Computed values

Within DD-RSH-CAM, Sb_Mg in tetragonal MgZnSe2 (space group P-4m2) (alloy with ordered site occupancies) is found to have a dNN(Sb–Se) at q = 0 of 2.70 Å, an antimony displacement from the lattice site in the 0 charge state of 0.79 Å, a dNN(Sb–Se) at q = -1 of 2.70 Å and an antimony displacement from the lattice site in the -1 charge state of 0.87 Å.